{"formula": "WSr3O6", "sg": "P2_1/c", "xc": "DFT (r2SCAN)", "volume [Å³/atom]": 15}
{"formula": "Cs6ZnTl6Ge6", "sg": "R-3m", "case": "(10-11) surface", "xc": "DFT (r2SCAN)", "surface energy [J/m2]": 0.2}
{"formula": "Tc7N", "sg": "R-3", "xc": "DFT (r2SCAN)", "density [g/cm³]": 11.01, "energy above competing phases [meV/atom]": 27, "cohesive energy [eV/atom]": 6.15, "states at Fermi level [per eV per atom]": 0.77}
{"formula": "Ga2In2AuAg3Te8", "sg": "P2", "xc": "r²SCAN+rVV10", "net magnetic moment [μB/atom]": 0.0}
{"formula": "AgGe2P3", "sg": "Cmc21", "case": "(311) surface", "xc": "r²SCAN+rVV10", "remark": "may be polar", "surface energy [J/m2]": 0.7}
{"formula": "(010) Tc4MoSi3 surface", "sg": "C2/m", "xc": "DFT (r2SCAN)", "surface energy [J/m2]": 2.2}
{"formula": "V3Sc2Ag3O12", "sg": "Ia-3d", "xc": "DFT (r2SCAN)", "volume [Å³/atom]": 13}
{"formula": "Bi8Te", "sg": "Pnma", "case": "no spin", "xc": "r²SCAN+rVV10", "density [g/cm³]": 9.48, "cohesive energy [eV/atom]": 2.57, "states at Fermi level [per eV per atom]": 0.145}
{"formula": "Sr4HgMn2O9", "sg": "P321", "case": "(10-10) surface", "xc": "r²SCAN+U", "surface energy [J/m2]": 1.1}
{"formula": "WV2SnSrO11", "sg": "Cc", "xc": "r²SCAN, static, by perturbation theory", "powder-averaged static d [pm/V]": 4.59, "largest static d for like polarisations [pm/V]": 7.02}
{"formula": "MgCu2O4", "sg": "Fd-3m", "xc": "r²SCAN+U", "largest atomic moment [μB]": 1.02, "magnetisation [T]": 0.65, "lead of parallel spins over the best other order [meV per magnetic atom]": 13.2}
{"formula": "Ba2GeO4", "sg": "P2_1/c", "case": "temperature: 300", "xc": "hybrid DFT (HSE06)", "lattice thermal conductivity in its best direction at 300 K by the Boltzmann equation in HSE06 [W/(m K)]": 1.28, "mean lattice thermal conductivity with one isotope of each element at 300 K by the Boltzmann equation in HSE06 [W/(m K)]": 1.03, "share of the heat-carrying phonons' scattering that is by four-phonon collisions at 300 K by the Boltzmann equation in HSE06 [%]": 16.1, "free path beyond which half of the heat is carried at 300 K by the Boltzmann equation in HSE06 [nm]": 9.0, "lattice thermal conductivity along a at 300 K by the Boltzmann equation in HSE06 [W/(m K)]": 0.94, "lattice thermal conductivity along b at 300 K by the Boltzmann equation in HSE06 [W/(m K)]": 1.28}
{"formula": "(010) ZnMg2O3 surface", "sg": "Immm", "xc": "DFT (r2SCAN)", "surface energy [J/m2]": 1.0}
{"formula": "Sn2SrO5", "sg": "Cmcm", "xc": "hybrid DFT (HSE06)", "net magnetic moment [μB/atom]": 0.0}
{"formula": "SnCd4HgCs2Se8", "sg": "C2/c", "xc": "r²SCAN+rVV10", "density [g/cm³]": 5.40, "energy above competing phases [meV/atom]": 1, "cohesive energy [eV/atom]": 2.86}
{"formula": "SbSe", "sg": "P-3m1", "xc": "vdW-DF-cx", "density [g/cm³]": 6.13, "energy above competing phases [meV/atom]": 3, "states at Fermi level [per eV per atom]": 0.04}